Computed values

Compound  Space group  Method  d_avg (Fe site to first-shell neighbours) [Å]
C1 Co1 Fe1 Si2 Y2  Cm  DFT-r2SCAN  1.752
Fe6 S1 Se1 Te1  Cm  DFT-PBEsol  2.416